Simulation summary

- Cs₃K₂AgSb₂ (R3̄m): r2SCAN+rVV10 nearest neighbours (Ag–Sb) 2.68 Å, nearest neighbours (K–Sb) 3.59 Å, nearest neighbours (Cs–Ag) 3.68 Å, nearest neighbours (Cs–K) 3.84 Å